Calculated properties

## Li₃BaYMg₂Sb₄ in P3m1, (011̄2)-oriented surface
r²SCAN results
surface energy per unit area: 0.47 J/m²

## Cr₉C₇N₂ in P6̄m2, (606̄1)-oriented surface, spin polarisation off
r²SCAN results
surface energy per unit area: 3.53 J/m²